{"compound": "MgHg3Se4", "space_group": "Pm", "method": "SevenNet-0+D3(BJ) (machine-learned potential)", "average volume per atom [A^3/atom]": 28.7}
{"compound": "FeCuBC", "space_group": "Amm2", "method": "PET-OMat-S (machine-learned potential)", "remark": "not the ground state", "average volume per atom [A^3/atom]": 8.5}